Simulation summary

With HSE06+BSE, we obtain for MgZnC (space group P42/mmc) a median energy of the optical transitions of 3.793 eV.